orthorhombic Rh3Te2 (Cmcm) by vdW-DF3-opt2 → formation energy -0.22 eV/atom
hexagonal VHfP (P-62m) by r²SCAN → formation energy -1.11 eV/atom